Simulation summary

According to PET-OMat-S (machine-learned potential), hafnium titanium nitride (HfTi₂N₃) (space group C2/m) (-1.5% equibiaxial strain in (001)) has a strain energy of 7.119 meV per atom and an average in-plane normal stress (+ tensile, − compressive) of -7.434 GPa.